Q: What does Meep, on r2SCAN give for Ba2MnReO6 [Fm-3m]?
A: The ER of the wire-grid polarizer (WGP) at 193 nm is 14.0 dB and the wire-grid polarizer transmittance at 193 nm is 46 %.

Q: What does r2SCAN+rVV10 give for YInO3 [P63cm]?
A: The crystallographic density Dx is 6.02 g/cm^3, the decomposition energy ΔEd (compound minus competing phases) is 4 meV per atom and the cohesive energy Ec is 6.02 eV/atom.

Q: What does r2SCAN+rVV10 give for ordered AlAs₀.₅P₀.₅ [P4̄m2, tetragonal]?
A: The formation enthalpy is -0.66 eV/atom.

Q: What does r2SCAN give for MgTaRh2 [I4/mmm]?
A: The crystallographic density Dx is 11.22 g/cm^3, the decomposition energy ΔEd (compound minus competing phases) is 10 meV per atom, the cohesive energy Ec is 5.75 eV/atom and the D(EF) is 0.33 per eV per atom.

Q: What does r2SCAN+rVV10 give for Hf₃C₂O [C2/m, monoclinic]?
A: The Q_LSP (−ε′/ε″) at 633 nm is 1.20, the R(633 nm) is 68 % and the reflectivity difference ΔR between polarisations at λ = 633 nm is 12 points.

Task: estimate the r2SCAN+DMFT at 600 K with a fixed double counting result for Co₆Si₂B [P6̄2m, hexagonal].
Answer: relative change in resistivity for a tenfold reduction in the assumed scattering rate 52 %

Task: estimate the r2SCAN+rVV10 result for RbPb2Sn2 [I4/mmm].
Answer: crystallographic density Dx 7.06 g/cm^3, cohesive energy Ec 2.94 eV/atom and D(EF) 0.49 per eV per atom

Q: What does AMSET without the carriers' screening of phonons (r2SCAN's bands fitted to HSE06's, with spin-orbit coupling) give for arsenopyrite-type RuSbTe?
A: The AMSET electron drift mobility at T = 600 K is 7 cm²/(V s), the AMSET-calculated power factor (PF) at 600 K, maximised over electron concentration is 40.5 μW/(cm K²), the AMSET-predicted Seebeck coefficient α at 600 K for 10¹⁹ cm⁻³ electron doping is -587 μV K⁻¹, the maximum figure of merit zT under electron doping at 600 K using an assumed lattice thermal conductivity is 1.23, the μe (AMSET, 600 K, second-best axis) is 6 cm²/(V s) and the intrinsic electron–polar-phonon scattering rate at 600 K is 94.9 per ps.

Q: What does r2SCAN give for Tb₃Ni₂Ga₉ [Immm, orthorhombic]?
A: The second-highest principal plasma energy divided by the highest is 0.94, the total solar absorptance of a smooth, flat surface is 42 %, the T_vis (daylight, 10 nm thick film) is 19 %, the Q_LSP (−ε′/ε″) at 633 nm is 0.00, the R(633 nm) is 55 % and the reflectivity difference ΔR between polarisations at λ = 633 nm is 4 points.

Q: What does r2SCAN+U with the gap of HSE06, with independent particles give for FeVMoO₇ [P1̄, triclinic]?
A: The imaginary refractive index k of the film at 365 nm is 0.00 and the n (film, λ = 365 nm) is 2.42.

Task: estimate the r2SCAN result for Ta₂Ni₃S₈ [Pbam, orthorhombic].
Answer: largest eigenvalue of κ_lat (r2SCAN, phonon BTE, T = 300 K) 37.73 W/(m K)

Q: What does r2SCAN give for vanadium(II) sulfide [P6₃/mmc, hexagonal]?
A: The modulus of rigidity (G) is 66 GPa and the E is 162 GPa.